Computed values

At the r2SCAN+rVV10 level, the reaction HfCp2Me2 → C12H15Hf* + H* (by C-H scission; HfCp2Me2 = bis(cyclopentadienyl)dimethylhafnium) at a full inhibitor layer of bis(dimethylamino)dimethylsilane (bound by SiMe2(NMe2)2 → SiC6H17N2* + ½ H2; 1.9 per nm²) on bare Ru(0001) (1.57 nm² cell) (remark: an unconfirmed saddle; the inhibitors move aside, over an unknown barrier) shows a Bader charge of the reacting Ru atom at the transition state of 0.08 e, a Bader charge of the reacting C atom at the transition state of -0.29 e and a Bader charge of the reacting H atom at the transition state of -0.04 e.